Simulation summary

Within hybrid DFT (HSE06), H_i–Sr_Hf in o-HfO2 (space group No. 29) (remark: shallow levels aren't counted) is found to have a lowest stable charge of -3 e.
Within DFT (r2SCAN), the (In_Mg + Mg_In) defect complex in Ag2 In1 Mg1 (space group No. 225) (charge: 0) is found to have an energy to exchange two nearby atoms of 0.57 eV.
The (1 1 0) facet of L12 ScAl3 (space group No. 221) (outermost layer 2 Al, subsurface ScAl) was studied in DFT (r2SCAN), where its work function equals 4.09 eV.
The V_O defect in O6 Pt3 Zn1 (space group No. 65) (site 8p at 0.21 0.37 0, in equilibrium with the phases into which the crystal would decompose) was studied in r2SCAN with HSE06 band edges (remark: further charges may be stable), where its formation energy with Fermi level in mid gap equals 1.27 eV.
The V_S defect in Ba2 Ge1 S10 Sb4 (space group No. 135) (site 16i at 0.02 0.32 0.13) was studied in DD-RSH-CAM (remark: further charges may be stable), where its transition level above valence band (+2/0) equals 0.76 eV and its transition level below conduction band (+2/0) equals 1.37 eV.
The (2 1 0) facet of antiperovskite Ca3GeN (outermost layer half a layer of Ca2N, subsurface CaGe) was studied in DFT (r2SCAN), where its surface energy equals 1.00 J/m2.
Migration of the Se_As–V_As pair in zinc blende AlAs (q = +2) was studied in hybrid DFT (HSE06) (remark: The guest and the vacancy have formal charges of one sign, so they may repel, and be kept together only by the definition), where its migration barrier (in all three dimensions) equals 2.39 eV and its top of the highest hop in which the guest moves equals 2.03 eV.
Within DFT (r2SCAN), the (11-23) facet of O16 Sr2 Zr7 (space group No. 148) (outermost layer 2 O, subsurface 3 O, from the bulk band edges) is found to have an ionization energy of 6.63 eV.
The F_S defect in Ag1 Cd2 Ga1 S4 (space group No. 121) (in the growth that favours it most) was studied in r2SCAN with HSE06 band edges, where its formation energy with Fermi level in mid gap equals 0.99 eV.
The Nd_Cd defect in ordered AgCd0.5Zn1.5GaS4 (space group No. 1) was studied in hybrid DFT (HSE06) (remark: 4f levels left out), where its transition level above valence band (+1/0) equals 2.63 eV and its transition level below conduction band (+1/0) equals 0.04 eV.
Within r2SCAN+rVV10, the (1 0 1) facet of Bi4 O3 Sr10 (space group No. 139) (outermost layer Sr, subsurface Bi) is found to have a work function of 2.48 eV.
The (010) surface of C8H12MgN2O8 (space group P21/c) (ending in O (out of CO) over O, half a plane of H, C (out of CO), 2 C, 2 H, CH3ON, MgO2, CH3ON, 2 H, 2 C, CO, O, 2 H, O, CO and 2 C) was studied in r2SCAN+rVV10, where its filled surface states above valence top equals 0.84 eV and its tensile surface stress averaged over directions equals -0.9 N/m.